DFT results

Q: What does r2SCAN give for N bound to the Si vacancy in TiSi2 (titanium disilicide) (#63) (lowest-energy Si site, N coordinated by 3 Si and 2 Ti)?
A: The N vibrational energy ħω (lowest of three modes, frozen host lattice) is 60 meV, the N LVM energy (middle of 3 modes, fixed host) is 71 meV and the ħω_max of the three N modes (fixed host) is 83 meV.